DFT results

crystal & symmetry & method & remark & mixing energy relative to Ni$_{4}$Zn$_{3}$Ge and Ni$_{4}$Hg$_{3}$Ge in the I4/mmm structure [meV atom⁻¹] \\
\hline
Ni$_{8}$Zn$_{3}$Hg$_{3}$Ge$_{2}$ & Amm2 & DFT-PBEsol & doubtful: the cell and its end members may not have kept one structure & 56.23 \\